When Ru 3-atom cluster on α-cristobalite SiO₂(101) with 4.9 F per square nanometre (most stable configuration found, no reaction with the surface) is calculated with DFT-PBEsol (remark: the same calculation in r2SCAN+rVV10 missed its lab check; rests on an intact structure that is metastable against reacting with the surface), the formation energy per metal atom (reference: bulk metal) is 4.39 eV and the average energy per atom needed to remove all atoms of the cluster from the surface to vacuum as free atoms is 3.38 eV.
When an O atom (in C3H6O2; bonded to H and C) of reacted EtCOOH (inserted into a surface Si-Si bond) on (OH + H)/Si(100)-(2×1) (one pair per dimer, all OH on one side of the row) (surface concentration Γ = 0.85 nm⁻²) is calculated with HSE06 ΔSCF on r2SCAN+rVV10 geometries (remark: not checked against measurements; other products may be lower), the core-level O 1s binding-energy shift (relative to O bonded to H and C in gaseous EtCOOH) is -2.86 eV.
When the gas-phase dissociative ionization e⁻ + SiCl2(NEtMe) → SiCl2⁺ + NEtMe + 2 e⁻ is calculated with CCSD(T)//ωB97X-D3(BJ) (remark: not checked against measurements), the thermochemical threshold Eth(0 K) is 11.90 eV.
We ran DFT-HSE06 on a Ru interstitial (Ruᵢ) in monoclinic HfO₂ (P2₁/c) (charge +3, spin 1/2, about Ci symmetry, nucleus: Hf with 7 O at 2.03 to 2.22 Å, 3.83 Å from the atom with the most spin, mean of 2 alike) and found that its net unpaired spin inside the atomic Voronoi polyhedron is 0.003 electrons and its d-projected spin magnetization within the atom's PAW sphere is 0.003 electrons.
We ran PBE0-D3(BJ)//ωB97X-D3(BJ) on the gas-phase dissociative ionization e⁻ + B(tBu)Cl2 → BCl2⁺ + tBu + 2 e⁻ (remark: not checked against measurements) and found that its thermochemical threshold Eth(0 K) is 11.34 eV.
We ran RPBE on interstitial F in Co (Fm-3m) (ferromagnetic, another low site, F next to 6 Co, 1.78 Å from the nearest ideal Co site) (remark: not checked against measurements) and found that its relative energy (above RPBE's most stable site, which has F next to 4 Co; without zero-point energy) is 0.05 eV.
When the 13 O atoms (those within 4 Å of the defect) at interstitial H (charge -1; as H on metal; nearest metals Zn at 1.6 Å, Zn at 1.9 Å, Zn at 2.4 Å, Zn at 2.4 Å and Zn at 2.9 Å) in amorphous In-Zn-O with In:Zn = 1:5 is calculated with DFT-r2SCAN (remark: not checked against measurements; a learned potential made the glass; usually not the lowest form at this charge; without the cell's charged background, about 0.2 eV higher per unit of positive charge), the mean initial-state ΔEB(O 1s) relative to the same atoms with no defect is -0.12 eV.
When Al(N(CH₃)₂)2(acac) on Al/Ni-terminated NiAl(110) (acac: acetylacetonate) is calculated with rev-vdW-DF2 (remark: this method missed its lab check on binding energies), the G_ads (harmonic), 10 Pa, 200 °C is -0.41 eV, the G_ads (harmonic), 10 Pa, 300 °C is -0.08 eV and the G_ads (harmonic), 10 Pa, 400 °C is 0.25 eV.
We ran HSE06 on r2SCAN geometries on Lu-doped InGaZnO₄ (R3m, 25% of In sites substituted, 3.1×10²¹ cm⁻³) (layered Ga/Zn ordering, periodically repeated neutral impurities, r2SCAN lattice of the pure host crystal, spin-orbit coupling not included) (remark: not checked against measurements) and found that its CB group velocity divided by that of the pristine host, corrected for supercell folding and taken at the level one electron per impurity atom would reach is 0.99, its spectral weight of the unfolded conduction band at the hypothetical EF for n = N_dopant is 95 %, its lutetium admixture in the conduction band at the level reached if each dopant gave one electron is 1.9 % and its contribution of the replaced host atom to the conduction band before doping, at the Fermi level for one electron per dopant is 5.7 %.
When the C₂H₂/NiSi(111) adsorption system (Ni/Si-terminated, precovered with 13.0 Si atoms nm⁻²) (supercell area of 1.16 nm²) is calculated with rev-vdW-DF2 (remark: this method missed its lab check on clean surfaces), the adsorption energy (negative values indicate binding) is -2.58 eV and the adsorption energy penalty vs. the clean surface (positive = weaker binding) is 0.23 eV.
When interstitial H near the Si₃N₄/Si(001) interface (1.0 Å from interface 1 into the Si, q = +1: bonded to 1 N, q = -1: bonded to 1 Si) is calculated with DFT-HSE06 (remark: one site in one model; shallow levels aren't counted), the stable charge state q for EF = EV (Si) is 1 e and the stable charge q with the Fermi energy at the bottom of the Si conduction band is -1 e.
When an O atom (neighbours Ga at 1.81 Å (which has 4 O), Ga at 1.82 Å (3 O), Zn at 2.00 Å (5 O); 3.13 Å from the defect) at an O vacancy (charge +1; the missing O was bonded to 2 Ga and 1 Zn; nearest metals Ga at 1.9 Å, Zn at 2.2 Å, Ga at 2.9 Å, Ga at 3.0 Å and Ga at 3.6 Å) in amorphous Ga-Zn-O with Ga:Zn = 1:1 is calculated with HSE06 on r2SCAN geometries (remark: not checked against measurements; a learned potential made the glass; this form is never the stable one in HSE06), the oxygen-17 isotropic hyperfine coupling (HFC) is -37.0 MHz, the smallest-magnitude principal component of the oxygen-17 hyperfine interaction is -19.4 MHz, the intermediate-magnitude principal value of the ¹⁷O hyperfine tensor is -19.9 MHz and the principal ¹⁷O HFCC (largest in magnitude) is -71.8 MHz.
We ran CCSD(T)//ωB97X-D3(BJ) on the gas-phase dissociative electron attachment e⁻ + TiMe3 → TiMe2⁻ + CH3 (remark: not checked against measurements) and found that its thermochemical threshold Eth(0 K) is 2.23 eV.
We ran PBEsol (partly with r2SCAN force constants) + T-matrix and Boltzmann transport on a Cr-on-In substitution (Cr_In) in ZnInGaO₄ (R3m) (ordered structure, neutral defect, 3 unpaired electrons, directionally averaged) (remark: the same calculation in r2SCAN missed its lab check; leaves out scattering by the defect's spin or reorientation; the real, disordered material conducts heat much less well) and found that its defect density threshold for 10% suppression of κph at T = 300 K is 1.8e+20 per cm³.
When the intermediate in the aqueous cleavage of the Ti-N bond of TiF3-NH2 (a cluster model of the oxidised surface of a nitride of Ti) by F⁻ (3 further explicit waters, etchant at 1 mol/L, a path on which the metal first binds the new group; at this point: with the bond whole and a new group other than water on the metal) is calculated with ωB97M-V/SMD//B3LYP-D4, the Ti-N Wiberg bond order (bond to the leaving group) is 0.28, the IAO net charge q(Ti) of the central atom is 1.59 e, the IAO charge q(N) of the leaving atom is -0.80 e and the Wiberg bond order of the new Ti–O bond is 1.01.
We ran r2SCAN+rVV10//rev-vdW-DF2 on adsorbed SiI₂CH₂CHCH₂ on the Ni-terminated (100) surface of δ-Ni₂Si (axis convention b < a < c) (remark: the same calculation in rev-vdW-DF2 missed its lab check) and found that its formation energy referenced to gas-phase CH₄, SiH₄, HI and H₂ is -2.02 eV.
When nitrogen substituting for oxygen in amorphous indium gallium zinc oxide (In:Ga:Zn = 2:3:1) (first shell of the O site before the defect is introduced: Ga at 1.98 Å, In at 2.14, 2.20 and 2.28 Å) is calculated with DFT-r2SCAN (remark: a learned potential made the glass; not checked against measurements, and a related check on crystals missed; a single hole may be bound too weakly; one site in one model), the donor ionization energy (+/0) is 0.26 eV, the (0/-) defect level below the bottom of the conduction band is 1.06 eV, the (+/0) defect level above the top of the valence band is 1.08 eV and the acceptor ionization energy (0/-) is 0.29 eV.
When interstitial O in amorphous In-Ga-Zn oxide (In:Ga:Zn = 3:2:1) (at a site where it rests at charge 0 as a peroxide ion, with O bonded to In at 2.11 Å, In at 2.34 Å, In at 2.56 Å, and O bonded to In at 2.17 Å, In at 2.26 Å, In at 2.31 Å, Fermi level at the conduction band minimum, against ½O2) is calculated with DFT-r2SCAN (remark: a learned potential made the glass; not checked against measurements, and a related check on crystals missed; one site in one model), the charged-state formation energy (q = 0) is 0.97 eV.
We ran scalar-relativistic r2SCAN on a single gas-phase pair of neutral Ar atoms (state: lowest found, energy reference: free atoms) (remark: this method missed its lab check on noble gases' repulsion below 80 eV) and found that its interatomic potential at 1 Å is 94.68 eV, its interatomic potential at 1.1 Å is 64.84 eV, its interatomic potential at 1.2 Å is 46.71 eV, its interatomic potential at 1.3 Å is 35.37 eV, its interatomic potential at 1.4 Å is 27.29 eV and its interatomic potential at 1.5 Å is 20.63 eV.
When the product complex of the gas-phase protolysis IrCp(CO)2 + N2H4 → Ir(NH2NH)(CO)2 + CpH (multiplicity = 1) is calculated with ωB97X-D3(BJ), the hydrogen–carbon distance for the bond that the reaction forms is 1.10 angstrom and the Mayer bond order of the H–C bond formed in the reaction is 0.92.
We ran HSE06-D3(BJ)//r2SCAN+rVV10 on the reaction O-H* + O-SiH2(NHtBu)* → (O)2SiH2* + tBuNH2 (later ligand exchange; following O-H* + SiH2(NHtBu)2 → O-SiH2(NHtBu)* + tBuNH2; the grafted Si is bonded to one O of the surface) on α-phase Al₂O₃(0001) surface after hydroxylation, with an areal density of bridging OH of 15.3 nm⁻² (1.37 nm² supercell) (remark: not checked against measurements; the by-product is still bonded) and found that its reaction energy ΔE before by-product desorption, products adsorbed is 0.53 eV.
We ran harmonic transition-state theory on RPBE//rev-vdW-DF2 on the reaction Ru(cymene)(tmm)* + O* → Ru(cymene)* + CH2C(CH2)CH2O* on Ru(0001) precovered with 7.5 O per nm² (1.59 nm² cell, cymene: p-cymene, tmm: trimethylenemethane) (remark: only an estimate, as no saddle converged; may be too fast, as any rise to the separated fragments isn't counted) and found that its log10 of the forward rate constant in s⁻¹ at 200 °C, per site at unit coverages is 3.3, its log10 of the forward rate constant in s⁻¹ at 300 °C, per site at unit coverages is 4.9 and its log10 of the forward rate constant in s⁻¹ at 400 °C, per site at unit coverages is 6.1.
When polar orthorhombic (Pca21) HfO2 with Nd on 6.25% of the cation sites and compensating vacancies on 1.56% of the O sites (stress-free, one quasi-random Hf30Nd2O63 cell, uniform polarization reversal with the polar and spacer layers swapping roles) is calculated with HSE06 on r2SCAN+rVV10 geometries (remark: another path to the same state is lower; 4f levels left out), the calculated energy gap (at the transition state) is 5.08 eV.
We ran harmonic transition-state theory on RPBE//rev-vdW-DF2 on CF₂C(O)O* → CFC(O)O* + F* on Ir(111) and found that its log10 k_fwd (s⁻¹) at 200 °C is 10.1, its log10 k_fwd (s⁻¹) at 300 °C is 10.6, its log10 k_fwd (s⁻¹) at 400 °C is 11.0 and its log10 of the reverse reaction rate per site in s⁻¹ at unit coverages and 300 °C is 7.5.